Computed values

Within GGA-PBEsol, a (110) slab of zinc blende GaAs (6.0 Å film) is found to have a specific surface energy of 0.7 J m⁻². Experimentally, it has a surface energy of 0.76 J/m² (single crystal, (110) face, double cantilever beam).